First-principles data

Task: estimate the GGA-PBE result for the H₃CO-Si(O)(O)-Si-OH dimer structure at ε = −2%.
Answer: ΔE(strain + steric) 0.79 eV per dimer and ionisation energy I 4.06 eV

Q: What does GGA-PBE give for HO–Si(NH)–O–Si–Br dimers at +1.5% strain?
A: The ΔE(strain + steric) is 0.56 eV per dimer.

Q: What does GGA-PBE give for the F–Si(O)–Si–Br dimer configuration at strain ε = +2%?
A: The ΔE(strain + steric) is 0.82 eV per dimer and the ionisation energy I is 5.87 eV.

Task: estimate the GGA-PBE result for a surface with H₃C–Si(O)(O)–O–Si(O)–OH dimers, strained by +0.5%.
Answer: ΔE(strain + steric) 0.81 eV per dimer and ionisation energy I 4.79 eV